DFT results

compound & symmetry & system & method & remark & result \\
\hline
AlV4Mo5 & P4/mmm & - & PET-OMAD-S (machine-learned potential) & - & incompressibility 202 GPa \\
orthorhombic Pd5SrGe2 & Immm & at 6 gigapascals & GGA-PBEsol & - & density of states within about 0.2 eV of the Fermi energy 0.383 states/eV per atom \\
orthorhombic Al4Cu2NiRh & Imm2 & - & SevenNet-l3i5 (machine-learned potential) & doubtful: it relaxed to a cell whose proportions differ from the given one's by over 8% & enthalpy of formation -0.58 eV per atom \\
Ba2SrCaS4 & P2/m & - & r²SCAN & - & reciprocal of the direction-averaged inverse hole effective mass 0.644 m₀; isotropic shear modulus μ (Hill approximation) 30.40 GPa; Young's modulus E in the Hill approximation 75.75 GPa; Poisson's ratio (Voigt–Reuss–Hill average) 0.246; v_L (polycrystal) 4.885 km s⁻¹ \\
tetragonal Sn4Pt3RhLa2 & P-4m2 & - & DFT-LDA & - & density of states within about 0.2 eV of the Fermi energy 0.649 states/eV per atom \\
LaRhAl4Si2 & P4/mmm & - & GGA-PBEsol & without LO-TO splitting & top zone-centre optical mode 462 cm⁻¹ \\
Hf2Ir3Ni4 & C2/m & - & PET-OMat-S (machine-learned potential) & - & isotropic shear modulus μ (Hill approximation) 91.59 GPa; Young's modulus E in the Hill approximation 240.8 GPa; Poisson's ratio (Voigt–Reuss–Hill average) 0.315; v_L (polycrystal) 4.803 km s⁻¹; S-wave velocity of the polycrystalline material 2.498 km s⁻¹; θ_D^el 339.8 K \\
trigonal SrBa2Sb2 & P-3m1 & - & GGA-PBEsol & - & CBM effective mass 0.18 m₀ \\